rev-vdW-DF2 gives Ge₂Te₃ [P3̄1m] a volume of 29.5 Å³/atom.